Calculated properties

## hexagonal La2O3, H interstitial (H_i), charge 0, spin 1/2, about D3d symmetry, nucleus: La with 7 O at 2.35 to 2.75 Å, 4.81 Å from the atom with the most spin, mean of 6 alike
PBEsol on HSE06 geometries results
remark: this charge is never the stable one; the isotropic part lacks core polarization
isotropic HFCC for lanthanum-139: 25.3 MHz
¹³⁹La dipolar hyperfine term A_dip (A∥ = A_iso + 2A_dip): 4.55 MHz